Calculations on Cd3AsClI2 (space group Pm) with HSE12s yield a calculated minimum direct band gap of 1.604 eV, a harmonic mean of the directional hole effective masses of 0.329 m₀, a Voigt–Reuss–Hill shear modulus of 7.62 GPa, an isotropic Young's modulus in the Voigt–Reuss–Hill (VRH) scheme of 20.36 GPa, an isotropic Poisson ratio (VRH) of 0.336 and a longitudinal wave velocity of the polycrystalline aggregate of 2.588 km s⁻¹.